DFT results

formula; space group; case; functional; remark; adsorption energy of F by r2SCAN [eV]
rhombohedral Ti₄N₃; R-3m; (0001) facet, slab: large; DFT-r2SCAN; -; -2.734
cubic Mn₂CoAl; F-43m; (110) facet; DFT-r2SCAN; -; -1.242
ZrCu3Si2; C2/m; (311) surface; DFT-r2SCAN; -; -1.477
tetragonal Ta₂Au; P4₂/mnm; -; DFT-r2SCAN; −2.20 eV on another face; -2.631
rhombohedral Zr₃ON; R-3; (0001) facet; DFT-r2SCAN; -; -2.932
hexagonal Zr₂TiN; P6₃/mmc; (0001) facet, slab: large; DFT-r2SCAN; -; -3.131
half-Heusler TiIrSn; -; (111) facet; DFT-r2SCAN; -; -2.345
rhombohedral IrCu₃; R-3m; (0001) facet, slab: large; DFT-r2SCAN; -; -0.514
trigonal Zr₂CoCuGe₂; P3m1; -; DFT-r2SCAN; −2.59 eV and −2.41 eV on other faces; -2.905
monoclinic Ta₂NbC₂; C2/c; (131) facet, slab: large; DFT-r2SCAN; -; -1.947
rhombohedral Zr₂Mn₃Ni; R-3m; (10-11) facet; DFT-r2SCAN; -; -2.092
211 MAX phase Ta₂AlC; -; -; DFT-r2SCAN; -; -1.991
tetragonal Ti₃Tc₂Cd; P4/mmm; (103) facet, slab: large; DFT-r2SCAN; -; -2.636
Cu3Pb; Pmmn; (100) surface, slab: large; DFT-r2SCAN; -; -0.704
cubic Co₁₀GaB₃; Fm-3m; (111) facet; DFT-r2SCAN; -; -1.043
cubic ZnAl₃; Pm-3m; (111) facet; DFT-r2SCAN; -; -1.397
alpha-MoSi2; I4/mmm; (101) surface, slab: large; DFT-r2SCAN; -; -1.403
tetragonal ZrTi₂Ge; P4₂/n; (110) facet; DFT-r2SCAN; -; -2.948
Ba2GaAl; Cmcm; (100) surface; DFT-r2SCAN; -; -2.964
cubic FeNi; Fd-3m; (111) facet; DFT-r2SCAN; -; -1.266
tetragonal MoB; -; (112) facet; DFT-r2SCAN; -; -0.717
Zr2NiGa3; Cm; (20-1) surface; DFT-r2SCAN; -; -2.206
tetragonal Zr₂Ga; I4/mcm; -; DFT-r2SCAN; -; -2.623
Zr5Co4Ni; P4/mmm; (001) surface; DFT-r2SCAN; -; -2.632
Zr₂AlN MAX phase; -; (10-10) facet; DFT-r2SCAN; -; -2.589
monoclinic Ti₅WC₆; C2/m; -; DFT-r2SCAN; -; -0.772
rhombohedral Hf₃Zr₅N₈; R-3m; (01-12) facet; DFT-r2SCAN; -; -2.605
orthorhombic Pr₂Ni₂Ag; Cmmm; (010) facet; DFT-r2SCAN; -; -2.549